Computed values

zinc-blende ZnS, Ru-for-Zn substitution (RuZn) | HSE06 | r_min(Ru–S), charge state q = +2 2.23 angstrom | Ru dopant offset from the lattice site at q = +2 0.05 angstrom | r_min(Ru–S), charge state q = +1 2.27 angstrom | Ru dopant offset from the lattice site at q = +1 0.10 angstrom | r_min(Ru–S), charge state q = 0 2.30 angstrom | Ru dopant offset from the lattice site at q = 0 0.02 angstrom